Computed values

14H-SiC (P3m1); PBE+D3; theoretical VBM–CBM gap: 1.9 eV [measured: SiC (6H, P63mc): band gap = 2.9 eV (300 K, indirect)]
B2 AlCo (Pm-3m, No. 221); PBE+SOC; theoretical VBM–CBM gap: 0.0 eV [measured: band gap = 0 eV (metallic, no gap)]